O diffusion along the Σ9 (221)[1-10] symmetric tilt grain boundary in fcc Cu by RPBE (remark: the same calculation in r2SCAN missed its lab check) → ΔE_seg (reference: most stable solute site in bulk Cu, negative = segregation favored) -0.76 eV